At the r2SCAN+rVV10 level, a neutral vacant O site in monoclinic Sr₂Bi₂O₂Te₃ (space group C2/m) (in the oxygen-rich limit) shows a defect formation energy of 3.89 eV.
At the r2SCAN meta-GGA level, a neutral vacant O site in monoclinic La₂SiO₅ (lanthanum monosilicate) (space group P2₁/c) (Wyckoff position 4e at (0.23, 0.25, 0.3), O-rich limit) shows a defect formation energy of 6.16 eV.
According to r2SCAN meta-GGA, a neutral Si vacancy in Y3Ru4Si12 (space group Cmce) (site 8d at 0.29 0 0, Si-rich) has a defect formation energy of 0.92 eV.
According to r2SCAN meta-GGA, a neutral Au vacancy in Ni3AuSi6 (space group R-3m) (Au-rich) has a defect formation energy of 1.18 eV.
According to r2SCAN meta-GGA, a neutral vacant Cu site in tetragonal Cu₈Ge (space group I4/mmm) (Wyck. 8h, x/a = 0.33, y/b = 0.33, z/c = 0, Cu-rich chemical potentials) has a defect formation energy of 0.73 eV.
At the r2SCAN+rVV10 level, a neutral vacant Li site in triclinic Cs₂LiNbS₄ (space group P1̄) (in the lithium-rich limit) shows a defect formation energy of 3.77 eV.
At the r2SCAN meta-GGA level, a neutral vacant Cu site in gamma-TiCu (in the copper-rich limit) shows a defect formation energy of 1.34 eV.
According to r2SCAN meta-GGA, a neutral vacant Zr site in trigonal Hf₂ZrC₃ (space group P3̄m1) (in the zirconium-rich limit) has a defect formation energy of 8.86 eV.